Simulation summary

Within r²SCAN, Ca3ScRh8 (R3m) is found to have a ρ × λ (worst axis) of 11.2 ×10⁻¹⁶ Ω m².
Hf3Ru3GeSi2 (No. 189) was studied in r²SCAN, where its ρ × λ (worst axis) equals 43.9 ×10⁻¹⁶ Ω m².